Computed values

crystal, space group, case, theory, remark, result
InGa2AlO6, P21/m, -, "r2SCAN, harmonic", -, "lowest optical phonon at Γ (negative if imaginary) by r2SCAN 62 cm⁻¹; highest phonon at Γ without the LO shift by r2SCAN 858 cm⁻¹; lowest phonon among the waves that double the cell (negative if imaginary) by r2SCAN 37 cm⁻¹; most imaginary phonon (negative, or 0 if there is none) by r2SCAN 0 cm⁻¹; top of the phonon spectrum by r2SCAN 873 cm⁻¹; mean phonon frequency by r2SCAN 399 cm⁻¹"
CaCeHfPN5, Fmmm, -, r2SCAN meta-GGA, -, density 7.13 g/cm³; energy above competing phases 127 meV/atom; cohesive energy 5.82 eV/atom
TiVSi, P-62m, -, GGA-PBEsol, -, volume 14 Å³ per atom
W7Mo, Im-3m, -, r2SCAN with the RPA's correction, -, mean energy of a set of vacancies with the RPA's correction 3.93 eV
Pd6CuSn2(301), P42/mnm, -, RPBE, "on (301), nearest to Cu and Pd", barrier to splitting gaseous CO2 in RPBE 1.82 eV; energy of CO2's fragments side by side in RPBE 0.89 eV; transition-state energy for splitting CO2 in RPBE 1.82 eV
HgSn12Se24, R-3, -, GGA-PBEsol, -, magnetic moment 0.0 μB per atom
Sr2FeO4, I4/mmm, -, r2SCAN meta-GGA, -, bulk modulus 125 GPa
Cu(NO3)2, R-3, -, r2SCAN+U+rVV10, -, shear modulus 12 GPa; Young's modulus 29 GPa
LaLuTiO5, Pnma, "ion: O, by: vacancy, directions: 1", "HSE06 (on a learned potential's structures, which DFT didn't relax again where its forces were small, with any size correction from that potential's own relaxations, and in HSE06's lattice)", -, "migration barrier for O by vacancies along the easiest path, by HSE06 0.22 eV"
Ti4GaC3Te, R3m, -, r2SCAN meta-GGA, -, volume 13 Å³ per atom
Cs7CaTe5F23, P-1, -, r2SCAN+rVV10, -, bulk modulus 22 GPa
Ti6Ta2Co17Al7, Fm-3m, -, r2SCAN meta-GGA, -, density 7.72 g/cm³; cohesive energy 5.18 eV/atom